DFT results

Ti2NbSn intermetallic (Fm-3m, no. 225), point defect In_Sn, 1 in 8 by HSE → electronic DOS in a window of about ±0.4 eV centered on the Fermi energy 0.605 states/eV per atom
In7P4As3 (R3m, no. 160) by EV93 → calculated width of the largest electronic gap close to EF 0.635 eV, calculated energy of the lowest unoccupied state relative to the highest occupied state 0.635 eV